DFT results

Cr4I4OS3 (space group Pmm2); DFT (LDA); formation energy: -0.87 eV/atom